DFT results

Ru₄Cr₃V (Im3̄m) was studied in RPA@PBEsol (remark: doubtful: it includes the strain energy of another functional's geometry), where its energy of mixing ΔE_mix (reference states: VRu and CrRu, both in space group Pm3̄m) equals -28.47 meV per atom. A (0 0 1) slab of Cu₂V₃ (I4/mmm) (13.7 Å thick) was studied in DFT (PBEsol), where its surface energy σ equals 2.33 J/m^2. Neutral antisite Al on the As sublattice (site 2 of 2) in Al₄PAs₃ (I4̄2m) (64-atom cell, μ_i = μ_i(pure element)) was studied in r2SCAN meta-GGA, where its E_f equals 4.28 eV. Within r2SCAN meta-GGA, Pt substituting for Pd in PdAu3Ag5Sn3 (P3m1) (1 in 4) is found to have a cell length a of 3.126 Å, a lattice parameter c of 27.36 Å, an average nearest-neighbor distance at the 12-coordinate dopant site of 2.940 Å and a ΔV_atom/V_atom of 0.083 %. A neutral Al vacancy defect in AlCu₃Te₄ (I4̄2m) (32-atom cell, μ_i = μ_i(pure element)) was studied in r2SCAN meta-GGA, where its E_f equals 2.76 eV. Within DFT (PBEsol), neutral antisite Zr on the Ag sublattice in AgPtZr₄ (P4/mmm) (24-site supercell) is found to have an electronic density of states near the Fermi level (within about 0.4 eV) of 0.808 states/eV per atom. Mn on the Fe site in PtFeZr₂Sb₂ (I4̄2d) (1 of 4 replaced) was studied in r2SCAN meta-GGA (remark: doubtful), where its ΔE_sub equals 0.49 eV. A (0 1 0) slab of Ge₆TeSe₅ (Cm) (5.9 Å thick) was studied in r2SCAN meta-GGA, where its surface energy σ equals 0.32 J/m^2.